α-trisilicon tetranitride, substitutional Au impurity at the Si site, Wyckoff 6c, CN = 4 (N), d_avg = 1.74 Å
functional: DD-RSH-CAM
nearest-neighbor Au-N distance (charge state +3): 2.12 Å
off-center displacement of Au (charge state +3): 1.56 Å
nearest-neighbor Au-N distance (charge state 0): 1.96 Å
off-center displacement of Au (charge state 0): 0.35 Å
nearest-neighbor Au-N distance (charge state -1): 1.99 Å
off-center displacement of Au (charge state -1): 0.37 Å

aluminium nitride, substitutional Au impurity at the Al site
functional: DFT (r2SCAN)
nearest-neighbor Au-N distance (charge state -1): 2.17 Å
off-center displacement of Au (charge state -1): 0.08 Å
nearest-neighbor Au-N distance (charge state -2): 2.21 Å
off-center displacement of Au (charge state -2): 0.22 Å

h-boron nitride (No. 194), substitutional Au impurity at the B site
functional: DD-RSH-CAM
nearest-neighbor Au-N distance (charge state -2): 2.14 Å
off-center displacement of Au (charge state -2): 1.24 Å

gallium mononitride, interstitial Au atom
functional: DFT (r2SCAN)
nearest-neighbor Au-N distance (charge state +1): 1.96 Å
nearest-neighbor Au-N distance (charge state 0): 1.99 Å